Computed values

Task: estimate the PBE+D3(BJ) result for tungsten sulfide (WS2) in R3m.
Answer: energy relative to the trigonal prismatic (2H) structure 0.48 meV/atom